Computed values

Ag₈Ni [I4/mmm] was studied in WC, where its DOS near E_F (about ±0.2 eV) equals 0.337 states/eV per atom.
Au₅Bi [P2/m] was studied in r2SCAN, where its DOS near E_F (about ±0.2 eV) equals 0.291 states/eV per atom.
HfNbMoS₆ [R3] was studied in r2SCAN+SOC (remark: not the ground state), where its DOS near E_F (about ±0.2 eV) equals 0.347 states/eV per atom, its largest local spin magnetic moment μ_spin equals 1.750 μ_B and its max. abs. orbital moment on a single atom equals 0.040 μ_B.
Zr2Ta2C3 [C2/m] (at 4.5 GPa) was studied in OFR2, where its DOS near E_F (about ±0.2 eV) equals 0.289 states/eV per atom.
Within rev-vdW-DF2, HfSiC₂ [Pmm2] is found to have a DOS near E_F (about ±0.2 eV) of 0.380 states/eV per atom and an average Fermi velocity of 5.803 10⁵ m/s.
Within HSE12s, CoAl3 [P63/mmc] is found to have a DOS near E_F (about ±0.2 eV) of 0.142 states/eV per atom.
Within LDA, Fe₄CoAl₂ [R3̄m] is found to have a DOS near E_F (about ±0.2 eV) of 0.803 states/eV per atom, a spin polarisation in the vicinity of the Fermi level of 42.96 % and a largest local spin magnetic moment μ_spin of 1.992 μ_B.
ZrRhPdAg [Pmmm] (with the lattice vectors of ZrRhPdCu) was studied in OFR2, where its DOS near E_F (about ±0.2 eV) equals 0.195 states/eV per atom and its average Fermi velocity equals 4.102 10⁵ m/s.
CeNiCd [P6̄2m] was studied in r2SCAN, where its DOS near E_F (about ±0.2 eV) equals 1.355 states/eV per atom.
TiFeNi₂ [I4/mmm] was studied in PBEsol, where its DOS near E_F (about ±0.2 eV) equals 0.627 states/eV per atom, its average Fermi velocity equals 3.403 10⁵ m/s, its spin polarisation in the vicinity of the Fermi level equals -48.16 %, its polycrystalline shear modulus in the Voigt-Reuss-Hill approximation equals 95.75 GPa, its E_Hill equals 247.8 GPa and its stiffness matrix element C11 equals 261.4 GPa.
Within LDA, Fe₂PtMnNi₄ [P4/mmm] is found to have a DOS near E_F (about ±0.2 eV) of 1.356 states/eV per atom, a spin polarisation in the vicinity of the Fermi level of 3.35 %, a polycrystalline shear modulus in the Voigt-Reuss-Hill approximation of 105.9 GPa, an E_Hill of 272.2 GPa, a stiffness matrix element C11 of 282.7 GPa and a stiffness matrix element C12 of 175.1 GPa.
Within PBEsol, D023 MnPd₃ [I4/mmm] (-4.5% equibiaxial strain in (001), other strain components zero) is found to have a DOS near E_F (about ±0.2 eV) of 1.094 states/eV per atom, a spin polarisation in the vicinity of the Fermi level of 10.61 %, a largest local spin magnetic moment μ_spin of 3.641 μ_B, an energy difference ΔE with respect to the unstrained lattice of 82.18 meV/atom and a mean in-plane stress (negative in compression) of -22.31 GPa. Experimentally, unstrained MnPd3 (long-period Cu3Au-type superlattice, I4/mmm) has an ordered moment of 4.1 μB (powder, for Mn, neutron diffraction).
Within GFN1-xTB (tight binding), Ge₅SiC₄ [Imm2] (at p = 3 GPa) is found to have a DOS near E_F (about ±0.2 eV) of 0.197 states/eV per atom.
MgTaCoAu [P4mm] (with the lattice vectors of MgTaPtAu) was studied in PBEsol, where its DOS near E_F (about ±0.2 eV) equals 0.765 states/eV per atom and its average Fermi velocity equals 3.178 10⁵ m/s.
AgAl3 [P63/mmc] was studied in HSE06, where its DOS near E_F (about ±0.2 eV) equals 0.412 states/eV per atom.
Nb₂AlC MAX phase [P6₃/mmc] was studied in AM05, where its DOS near E_F (about ±0.2 eV) equals 0.398 states/eV per atom.